Simulation summary

- NiAl5 in P-3m1, (11-20) facet, 7.0 Å film: DFT-PBEsol surface energy 1.3 J m-2
- AuSb in Fm-3m, (110) facet, 6.0 Å film: DFT-HSE06 (remark: doubtful: it includes the strain energy of another functional's geometry) surface energy 0.5 J m-2
- Ta2MoSe4Te2 in P3m1: optB86b-vdW density of states within about 0.4 eV of the Fermi energy 0.615 states/eV per atom
- Ba4PbAt4 in C2/m, (110) facet, 9.6 Å film: WC calculated minimum direct band gap 0.627 eV